First-principles data

Calculations on melt-quenched amorphous ZnO-In$_2$O$_3$-MgO (23.3 mol% MgO and 16.3 mol% In$_2$O$_3$, balance ZnO) with r²SCAN (remark: a learned potential made the glass) yield a low-frequency dielectric constant of 12.2.